Calculated properties

Formula; Space group; System; Theory; Computed band gap [eV]
SrMn2SiGe; Cmcm, orthorhombic; -; HSE03; 0.00
Cd6SSe4Te (100) surface; C2, monoclinic; film 12.9 angstroms in thickness; HSE06; 2.02
Cd5S4Se (11-20) surface; R-3m, rhombohedral; film 3.8 angstroms in thickness; r²SCAN+D4; 1.34
Ti4C3Bi (11-20) surface; R-3m, rhombohedral; film 7.9 angstroms in thickness; HSE12; 0.00
CaMg3Ti4O12; Pm, monoclinic; -; HSE06; 4.21
Fe11Si (010) surface; Cmmm, orthorhombic; film 5.9 angstroms in thickness; HSE06; 0.00
LiBaBi (11-20) surface; P63/mmc, hexagonal; film 12.4 angstroms in thickness; vdW-DF-cx; 0.17
IrCo2Cu2Al5; C2/m; (010) surface, 6.0 Å film; r2SCAN; 0.00
LiTlSe2; I-42d; (110) surface, 4.2 Å film; sX-LDA; 2.06
Ba3Ti2O6 (101) surface; I4/mmm, tetragonal; film 7.8 angstroms in thickness; HSEsol; 0.00
Ba3Ca (110) surface; P4/mmm, tetragonal; film 6.8 angstroms in thickness; HSE06; 0.00
NiAg2Cu4 (11-20) surface; R3m, rhombohedral; film 5.3 angstroms in thickness; HSE06; 0.00